Calculated properties

Q: What does r²SCAN with the coupling to phonons give for Li3La2Ni2 (space group Cmmm)?
A: The Sommerfeld coefficient γ (r2SCAN, SOC-corrected where applicable) is 16.41 mJ/(mol K²).

Q: What does r²SCAN with the coupling to phonons give for Zr3Ru4In (space group Im-3m) (spin-orbit: if heavy)?
A: The Sommerfeld coefficient γ (r2SCAN, SOC-corrected where applicable) is 6.72 mJ/(mol K²).